Computed values

| formula | symmetry | case | method | remark | result |
|---|---|---|---|---|---|
| hexagonal scandium palladium aluminum silicide (Sc3PdAl3Si2) | P-62m, no. 189 | (10-10) surface plane, 11.4 Å thin film | WC | doubtful: it includes the strain energy of another functional's geometry | E_surf 1.58 J m-2 |
| monoclinic platinum gallium silicide (Pt2GaSi) | P21/m, no. 11 | neutral interstitial Ga (Ga_i), 32-atom supercell, elemental reference states | rev-vdW-DF2 | doubtful: it includes the strain energy of another functional's geometry | ΔEf 2.98 eV |
| Ti2VSe6 | C2/m | - | rVV10 | - | mean interlayer d-spacing 6.309 Å |
| tetragonal Y-Au compound YAu2 | I4/mmm, no. 139 | Cd incorporated on the Au sublattice (Cd_Au), 1 out of 18 | r²SCAN | - | energy of substitution 0.89 eV |
| tetragonal hafnium titanium niobium nitride (Hf2TiNbN4) | I-4m2, no. 119 | (100) surface plane, 6.6 Å thin film | r²SCAN | - | work function 2.29 eV |
| cubic Zr-Ta-Co compound ZrTaCo4 | F-43m, no. 216 | Al incorporated on the Co sublattice (Al_Co), 1 out of 16 | PBEsol | - | electronic density of states near the Fermi level (within about 0.4 eV) 1.286 states/eV per atom; net spin magnetisation per cell 0.000 μB; highest spin magnetic moment among all atomic sites 0.000 μB |
| orthorhombic Ba-Pd-Zn compound Ba4PdZn3 | Pmm2, no. 25 | neutral Zn vacancy (V_Zn) (site 2 of 3), 32-atom supercell, elemental reference states | PET-OMat-S (machine-learned potential) | - | ΔEf 0.67 eV |
| monoclinic WMoSi3C5 | Cm, no. 8 | - | MACE-MPA-0 (machine-learned potential) | - | bulk modulus 178 GPa |